DFT results

We ran r²SCAN+rVV10 on Ag2CdS3SeSi(010) (Cm, no. 8) (film thickness 7.8 Å) and found that its EA is 4.29 eV.
When YSbS3 (P21/m) is calculated with PET-OMAD-S (machine-learned potential), the formation energy from the elements is -1.21 eV/atom.
We ran r²SCAN on O3SbSc (R3m, no. 160) and found that its volume is 14.8 Å³ per atom.
When Cr2Mo(10-10) (P63/mmc, no. 194) (film thickness 12.4 Å) is calculated with r²SCAN (remark: doubtful: the cells may differ in a second way, such as a distortion that only some of them made, so their differences needn't come from the stated change), the average nearest-neighbour interatomic distance is 2.417 angstrom, the distance between the top and bottom atomic planes of the slab is 10.57 angstrom and the shortest interatomic distance is 2.218 angstrom.